Calculated properties

crystal, case, functional, remark, result
elementary step CH3C(C)C(CH)(CH3)O* + O* → CH3C(C)C(C)(CH3)O* + OH* on Ru(0001), -, r2SCAN+rVV10//rev-vdW-DF2, the same calculation in rev-vdW-DF2 missed its lab check, activation barrier from the separately adsorbed reactants 1.54 eV
elementary step NH2* + O* → NH* + OH* on Mo(111), -, optB88-vdW//rev-vdW-DF2, the same calculation in rev-vdW-DF2 missed its lab check, activation barrier from the separately adsorbed reactants 0.80 eV
reaction Ir(MeCp)* + O* → Ir(cyclo[C(CH2)CHCHCHCH])* + OH* on Ir(211), -, optB88-vdW//rev-vdW-DF2, the same calculation in rev-vdW-DF2 missed its lab check, activation barrier from the separately adsorbed reactants 1.16 eV
H2* + Cl* → HCl* + H* on Rh(111) (7.0 Cl/nm² precoverage), 1.01 nm² cell, r2SCAN+rVV10//rev-vdW-DF2, the same calculation in rev-vdW-DF2 missed its lab check on clean surfaces' barriers; the slab's lower magnetic state isn't used, activation barrier from the separately adsorbed reactants 0.76 eV; reverse activation barrier from the separately adsorbed products 1.00 eV